Simulation summary

## Ga4PAsSb2 (No. 8), +2.25% [001]/[010] shear strain
r2SCAN results
average nearest-neighbor distance: 2.459 Å
shortest P–X distance (X in the first shell): 2.360 Å
longest P–X distance (X = first-shell neighbor): 2.487 Å

## C6H10BrNO2 (No. 2)
r2SCAN+D3(BJ) results
effective mass of electrons: 3.73 m0

## In2GaP3 (C2/m)
PET-OMat-S (machine-learned potential) results
E_form: 0.0 eV/atom

## InScY2N4 (No. 65)
LMBJ results
effective mass of electrons: 0.40 m0